According to LDA, cubic ordered Ge₀.₁₂₅Si₀.₈₇₅ in P4̄3m, no. 215 (under biaxial strain of -0.75% in the (001) plane) has a volume of 19.9 Å³ per atom.